DFT (PBEsol) gives monoclinic W4MoC5 in Cm (external pressure of 20 GPa) a mean atomic volume of 10 Å3/atom. DFT (PBEsol) predicts that Mg3CdN2I2 in Cmm2 (remark: doubtful) has a harmonic mean of the directional hole effective masses of 0.570 mₑ. PET-MAD-S 1.6 (machine-learned potential) gives TiVSi2 in Cmmm a lowest q = 0 optical phonon frequency ν_opt (minus sign if imaginary) of 106.5 1/cm. DFT (PBEsol) predicts that tetragonal VTaC2 in P4/mmm has an elastic tensor component C13 of 115.4 GPa, an elastic tensor component C33 of 751.4 GPa and an elastic tensor component C44 of 182.7 GPa. r2SCAN meta-GGA gives WSSe in P-6m2 an electron band mass of 0.44 mₑ. optB88-vdW gives monoclinic Pd3Co3Si2Ge in Pm (+4.5% [001]/[010] shear strain) a DOS near EF (about ±0.2 eV) of 0.800 states/eV per atom, a spin polarization ratio near the Fermi energy of -42.21 % and a maximum spin magnetic moment on a single atom of 0.965 μ_B. SevenNet-0 (machine-learned potential) gives orthorhombic Mg3FeSi2O8 in Pmc21 (uniaxial strain ∥ [010]: +2.25%) a mean atomic volume of 11 Å3/atom. PBE0 predicts that B3 AlSb has a calculated bandgap of 2.4 eV. In the lab, it shows a band gap of 1.6 eV (zincblende, 0 K). PET-OMAD-S (machine-learned potential) predicts that TaNb2WC2 in P3m1 (P3m1 order with 30% unlike pairs) has an energy per atom referenced to the P3m1-ordered phase with 40% unlike pairs of 1.127 meV atom⁻¹. PET-OMat-S (machine-learned potential) predicts that trigonal SnSi4C5 in P3m1 has an E_form of 0.1 eV/atom. HSE06@PBE gives rhombohedral Bi2O2Te in R3m (external pressure of 4 GPa) a calculated bandgap of 0.6 eV. WC predicts that tetragonal EuIn2Si2 in P4mm (uniaxial strain ∥ [001]: +2.4%) has a total magnetic moment per atom of 1.4 Bohr magnetons per atom. PW91 predicts that MnCoPdNi in Pmmm has a DOS near EF (about ±0.2 eV) of 1.082 states/eV per atom, a mean carrier speed at the Fermi energy of 2.772 10⁵ m/s, a spin polarization ratio near the Fermi energy of -34.50 % and a maximum spin magnetic moment on a single atom of 3.401 μ_B. DFT (PBE) gives orthorhombic Cd3Zn3C2Se2 in Cmm2 (using the Cd3Zn3C2Te2 cell parameters) a DOS near EF (about ±0.2 eV) of 0.209 states/eV per atom. DFT (PBE) predicts that tetragonal HfTiO4 in P-421m (uniaxial strain ∥ [100]: -0.5%) has a lattice parameter c of 6.205 angstrom, a density of 6.887 g/cm3, an average nearest-neighbor distance of 1.986 angstrom, a shortest O–X distance (X in the first shell) of 1.950 angstrom, a d_max from O to its first coordination shell of 2.092 angstrom and a mean ε_trans of 0.177 %. Measurements on unstrained HfTiO4 (Pbcn) find a density of 7.21 g/cm³. PET-OMAD-S+D3(BJ) (machine-learned potential) predicts that a 2D sheet of BP (remark: without LO-TO splitting) has a top zone-centre optical mode of 962 1/cm.